{"formula": "β-V2Zn2O7", "sg": "C2/m", "case": "+1.8% shear strain between [010] and [100]", "xc": "r²SCAN", "remark": "doubtful", "directionally averaged hole effective mass (harmonic mean) [m₀]": 2.406}
{"formula": "Mo3SSe5", "sg": "Cm", "case": "+0.75% biaxial strain in the (001) plane", "xc": "r2SCAN+D3(BJ)", "directionally averaged hole effective mass (harmonic mean) [m₀]": 0.889, "strain energy [meV/atom]": 0.700, "mean in-plane stress (negative in compression) [GPa]": 0.899}
{"formula": "IrSbS", "sg": "P21/c", "xc": "GGA-PBEsol", "directionally averaged hole effective mass (harmonic mean) [m₀]": 0.410}
{"formula": "CS14", "sg": "R-3m", "case": "at 3 GPa", "xc": "r2SCAN+D3(BJ)", "directionally averaged hole effective mass (harmonic mean) [m₀]": 2.668}
{"formula": "YSeF", "sg": "C2/m", "xc": "vdW-DF-cx", "directionally averaged hole effective mass (harmonic mean) [m₀]": 0.816}
{"formula": "CuNa2Cl3", "sg": "I4/mmm", "xc": "SCAN", "directionally averaged hole effective mass (harmonic mean) [m₀]": 1.381}
{"formula": "Rb2SCl4Br2", "sg": "I4/mmm", "xc": "optPBE-vdW", "directionally averaged hole effective mass (harmonic mean) [m₀]": 1.735}
{"formula": "Pb3Cl4Br2", "sg": "P-3m1", "xc": "SCAN+rVV10", "remark": "doubtful", "directionally averaged hole effective mass (harmonic mean) [m₀]": 2.189}
{"formula": "ZrGeSiN4", "sg": "Imma", "case": "+1% biaxial strain in the (001) plane, other dimensions held", "xc": "r²SCAN", "directionally averaged hole effective mass (harmonic mean) [m₀]": 0.758, "strain energy [meV/atom]": 3.514, "mean in-plane stress (negative in compression) [GPa]": 5.540}
{"formula": "ordered MgS0.25Se0.75", "sg": "Amm2", "case": "+1.2% biaxial strain in the (001) plane", "xc": "GLLB-SC", "directionally averaged hole effective mass (harmonic mean) [m₀]": 0.783}
{"formula": "rhombohedral AlBiO3", "sg": "R3c", "case": "-1.2% uniaxial strain along [11-20]", "xc": "MS2", "remark": "doubtful", "directionally averaged hole effective mass (harmonic mean) [m₀]": 1.874}
{"formula": "C2H7N3S2", "sg": "P-1", "xc": "rVV10", "remark": "doubtful", "directionally averaged hole effective mass (harmonic mean) [m₀]": 3.874}
{"formula": "α-CdUO4", "xc": "mBEEF", "directionally averaged hole effective mass (harmonic mean) [m₀]": 1.432}
{"formula": "C20H10N4O2", "sg": "P-1", "case": "at 2 GPa", "xc": "r2SCAN+rVV10", "directionally averaged hole effective mass (harmonic mean) [m₀]": 2.546}
{"formula": "NiRbO6I", "sg": "P312", "xc": "GGA-PBEsol", "remark": "doubtful", "directionally averaged hole effective mass (harmonic mean) [m₀]": 4.202}
{"formula": "SrHOBr", "sg": "P6_3mc", "xc": "r²SCAN", "directionally averaged hole effective mass (harmonic mean) [m₀]": 1.377}
{"formula": "C10H8BrSb3O2", "sg": "P21/m", "xc": "TASK", "directionally averaged hole effective mass (harmonic mean) [m₀]": 0.697}
{"formula": "double perovskite NbYBa2O6", "xc": "TPSS", "remark": "doubtful", "directionally averaged hole effective mass (harmonic mean) [m₀]": 1.433}
{"formula": "hexagonal diamond Si", "sg": "P6_3/mmc", "case": "+0.75% shear strain between [11-20] and [0001]", "xc": "LDA", "directionally averaged hole effective mass (harmonic mean) [m₀]": 0.261, "experimental value": "unstrained Si (Fd-3m): hole mass = 0.5 m_e (single effective mass)"}
{"formula": "Sn3Hf2S6Se4", "sg": "P3m1", "case": "at 1 GPa", "xc": "r2SCAN+rVV10", "directionally averaged hole effective mass (harmonic mean) [m₀]": 0.337}
{"formula": "TiZrGe2O8", "sg": "I-4", "case": "+1.2% biaxial strain in the (001) plane", "xc": "r²SCAN", "directionally averaged hole effective mass (harmonic mean) [m₀]": 1.034, "strain energy [meV/atom]": 4.308, "mean in-plane stress (negative in compression) [GPa]": 5.695}
{"formula": "KLiMnCl6", "sg": "P312", "xc": "r²SCAN", "remark": "doubtful", "directionally averaged hole effective mass (harmonic mean) [m₀]": 4.355}
{"formula": "C2H6Hg2O6S2", "sg": "C2/c", "case": "at 4.5 GPa", "xc": "r2SCAN+D4", "remark": "doubtful", "directionally averaged hole effective mass (harmonic mean) [m₀]": 2.031}
{"formula": "LaSH", "sg": "P-6m2", "case": "at 9 GPa", "xc": "TASK", "directionally averaged hole effective mass (harmonic mean) [m₀]": 0.444}
{"formula": "Ba2Bi2O5", "sg": "P21/c", "xc": "SCAN", "directionally averaged hole effective mass (harmonic mean) [m₀]": 1.461}
{"formula": "GaIn2ScN4", "sg": "Cmmm", "xc": "GGA-PBEsol", "remark": "doubtful", "directionally averaged hole effective mass (harmonic mean) [m₀]": 0.458}
{"formula": "Zn2Mg3STe4", "sg": "R3m", "xc": "r²SCAN", "directionally averaged hole effective mass (harmonic mean) [m₀]": 0.386}
{"formula": "Sr2AsCl", "sg": "R-3m", "xc": "LDA", "directionally averaged hole effective mass (harmonic mean) [m₀]": 0.549, "shear modulus (VRH average) [GPa]": 22.88, "modulus of elasticity (Hill average) [GPa]": 57.42, "second-order elastic constant C11 [GPa]": 77.18, "second-order elastic constant C12 [GPa]": 24.36}
{"formula": "YGaN2", "sg": "R-3m", "xc": "LAK", "directionally averaged hole effective mass (harmonic mean) [m₀]": 0.749}
{"formula": "Bi4Se4TeS", "sg": "C2/m", "xc": "r2SCAN+rVV10", "directionally averaged hole effective mass (harmonic mean) [m₀]": 0.286}
{"formula": "Sr2PI", "sg": "R-3m", "case": "on the lattice of Sr2AsI", "xc": "TASK", "remark": "doubtful", "directionally averaged hole effective mass (harmonic mean) [m₀]": 1.178}
{"formula": "CsIF2", "sg": "P63/mmc", "xc": "GGA-PBEsol", "directionally averaged hole effective mass (harmonic mean) [m₀]": 1.876, "second-order elastic constant C11 [GPa]": 18.46, "second-order elastic constant C12 [GPa]": 10.88, "second-order elastic constant C13 [GPa]": 11.03, "second-order elastic constant C33 [GPa]": 16.15}